Computed values

| Crystal | Symmetry | Case | Method | Remark | Result |
|---|---|---|---|---|---|
| cubic indium monophosphide (InP) | F-43m, no. 216 | in compression along [111], other stresses relaxed | RPBE | - | compressive true stress σ_true at 0.8% compressive strain 0.78 GPa; compressive true stress σ_true at 2% compressive strain 1.96 GPa; compressive true stress σ_true at 4% compressive strain 3.90 GPa; compressive true stress σ_true at 6% compressive strain 5.82 GPa; compressive true stress σ_true at 8% compressive strain 7.68 GPa; compressive true stress σ_true at 10% compressive strain 9.46 GPa |
| tetragonal tungsten silicide (WSi2) | I4/mmm, no. 139 | C11b structure, in compression along [001], other stresses relaxed | PBEsol | past the first instability in r2SCAN | compressive true stress σ_true at 30% compressive strain 464.4 GPa |
| cubic cobalt disilicide (CoSi2) | Fm-3m, no. 225 | fluorite-type structure, in compression along [100], other stresses relaxed | RPBE | past the first instability in r2SCAN | compressive true stress σ_true at 26% compressive strain 133.8 GPa; compressive true stress σ_true at 28% compressive strain 156.4 GPa; compressive true stress σ_true at 30% compressive strain 182.5 GPa |
| trigonal silicon(IV) oxide (SiO2) | P3121, no. 152 | α-quartz structure, in compression along [0001], other stresses relaxed | PBEsol | - | compressive true stress σ_true at 12% compressive strain 11.6 GPa |
| cubic nickel monoaluminide (NiAl) | Pm-3m, no. 221 | in compression along [100], other stresses relaxed | PBEsol | past the first instability in r2SCAN | compressive true stress σ_true at 12% compressive strain 27.2 GPa; compressive true stress σ_true at 14% compressive strain 37.4 GPa; compressive true stress σ_true at 16% compressive strain 50.2 GPa; compressive true stress σ_true at 18% compressive strain 65.7 GPa; compressive true stress σ_true at 20% compressive strain 83.9 GPa; compressive true stress σ_true at 22% compressive strain 104.8 GPa |
| hexagonal trisilicon tetranitride (Si3N4) | P63/m, no. 176 | β-Si3N4-type structure, in compression along [0001], other stresses relaxed | PBEsol | - | compressive true stress σ_true at 0.8% compressive strain 4.02 GPa; compressive true stress σ_true at 2% compressive strain 10.3 GPa; compressive true stress σ_true at 4% compressive strain 21.8 GPa; compressive true stress σ_true at 6% compressive strain 34.3 GPa; compressive true stress σ_true at 8% compressive strain 48.2 GPa; compressive true stress σ_true at 10% compressive strain 63.5 GPa |
| cubic iridium (Ir) | Fm-3m, no. 225 | in compression along [100], other stresses relaxed | r²SCAN | past the first instability in r2SCAN | compressive true stress σ_true at 10% compressive strain 49.1 GPa; compressive true stress σ_true at 12% compressive strain 55.3 GPa; compressive true stress σ_true at 14% compressive strain 57.3 GPa; compressive true stress σ_true at 15% compressive strain 56.3 GPa; compressive true stress σ_true at 16% compressive strain 52.4 GPa |
| cubic titanium(III) nitride (TiN) | Fm-3m, no. 225 | in compression along [111], other stresses relaxed | RPBE | - | compressive true stress σ_true at 12% compressive strain 49.3 GPa; compressive true stress σ_true at 14% compressive strain 56.3 GPa; compressive true stress σ_true at 16% compressive strain 61.9 GPa; compressive true stress σ_true at 18% compressive strain 65.6 GPa; compressive true stress σ_true at 19.3% compressive strain 66.1 GPa; compressive true stress σ_true at 20% compressive strain 65.9 GPa |
| cubic carbon (C) | Fd-3m, no. 227 | in compression along [110], other stresses relaxed | RPBE | - | compressive true stress σ_true at 24% compressive strain 421.4 GPa |
| monoclinic hafnium dioxide (HfO2) | P21/c, no. 14 | baddeleyite structure, axes a < b < c, β = 100°, in compression along [010], other stresses relaxed | r²SCAN | past the first instability in r2SCAN | compressive true stress σ_true at 10% compressive strain 27.0 GPa |
| hexagonal elemental ruthenium (Ru) | P63/mmc, no. 194 | in compression along [0001], other stresses relaxed | PBEsol | - | compressive true stress σ_true at 17% compressive strain 69.3 GPa; compressive true stress σ_true at 18% compressive strain 57.6 GPa |
| rhombohedral aluminium oxide (Al2O3) | R-3c, no. 167 | corundum-type structure, in compression along [10-10], other stresses relaxed | RPBE | past the first instability in r2SCAN | compressive true stress σ_true at 20% compressive strain 119.6 GPa; compressive true stress σ_true at 22% compressive strain 138.2 GPa; compressive true stress σ_true at 24% compressive strain 159.8 GPa; compressive true stress σ_true at 24.5% compressive strain 161.4 GPa |
| tetragonal moly disilicide (MoSi2) | I4/mmm, no. 139 | C11b structure, in compression along [001], other stresses relaxed | RPBE | - | compressive true stress σ_true at 0.8% compressive strain 3.74 GPa; compressive true stress σ_true at 2% compressive strain 9.84 GPa; compressive true stress σ_true at 4% compressive strain 21.4 GPa; compressive true stress σ_true at 6% compressive strain 34.8 GPa; compressive true stress σ_true at 8% compressive strain 50.2 GPa; compressive true stress σ_true at 10% compressive strain 66.9 GPa |